First-principles data

At the HSE06 level, a S substitutional on O (next to 2 Ge and 1 Sn) in ordered Sn0.5Ge0.5O2 (space group No. 65) (site fraction 1/16) shows a computed maximum bandgap in the neighbourhood of the Fermi energy of 1.711 eV and a computed HOMO-LUMO gap of 1.711 eV. According to rev-vdW-DF2, the (10-10) β-niobium subcarbide surface (space group No. 162) (thickness t = 6.2 Å) has a work function of 3.92 eV. At the WC level, the (100) F2O2Rb surface (space group No. 12) (thickness t = 10.0 Å) shows a mean density of states in a window of roughly ±0.2 eV centred on EF of 0.560 states/eV per atom. At the r²SCAN level, an In substitutional on Rh in FPRhSr (space group No. 129) (site fraction 1/8) shows a length of lattice vector a of 4.097 angstrom, a lattice constant c of 8.562 angstrom, a ⟨dNN⟩ (dopant site, 4-fold coordination) of 2.541 angstrom and a relative change in volume per atom of 2.413 %. At the r²SCAN level, a neutral Ca vacancy in Ca-Mg-Sc-Zn compound CaMgSc2Zn4 (space group No. 166) (32 atoms per supercell) shows an avg. 1NN radial relaxation around the defect (+ outward, − inward) of -0.551 angstrom and a max. displacement of host atoms of 0.639 angstrom. According to PBEsol, a P substitutional on Se in Sb3SeZr5 (space group No. 193) (site fraction 1/4) has a mean density of states in a window of roughly ±0.4 eV centred on EF of 0.579 states/eV per atom. According to r²SCAN, La4Al3Ga (space group C2/m) has a volume of 26.3 Å³/atom. According to r2SCAN+D3(BJ), a neutral Hf interstitial in HfSn3S6Se2 (space group Pm) (24-atom cell) has a max. displacement of host atoms of 2.881 angstrom. According to r²SCAN, a (100) slab of Ca-Au-Al compound CaAu2Al (space group No. 62) (thickness t = 11.2 Å) has a surface energy σ of 1.20 J m-2. According to HSE06, a (110) slab of Cs2RuCl6 (cesium hexachlororuthenate) (space group No. 225) (thickness t = 14.3 Å) has a CBM depth below vacuum of 5.40 eV. At the HISS level, a (10-10) slab of Sc-Au compound ScAu5 (space group No. 189) (thickness t = 17.3 Å) shows a mean density of states in a window of roughly ±0.2 eV centred on EF of 0.364 states/eV per atom. At the HSE06 level, a (110) slab of niobium titanium carbide Nb2Ti3C5 (space group No. 12) (thickness t = 8.7 Å) shows a computed bandgap energy of 0.00 eV. At the PBEsol level, LaRu2Ga3 (space group P6/mmm) shows a mean density of states in a window of roughly ±0.4 eV centred on EF of 0.790 states/eV per atom. At the rSCAN level, the (100) surface of Hg3SeTe2 (space group I-4m2) (6.8 Å film) shows a CBM depth below vacuum of 4.37 eV. According to PBEsol, a neutral Au vacancy in Ba2CaAu (space group P4/mmm) (32-atom cell) has a mean density of states in a window of roughly ±0.4 eV centred on EF of 1.072 states/eV per atom. At the r2SCANh level, Bi2Ge3O9 (space group P63/m) shows a computed maximum bandgap in the neighbourhood of the Fermi energy of 4.420 eV and a computed HOMO-LUMO gap of 4.420 eV.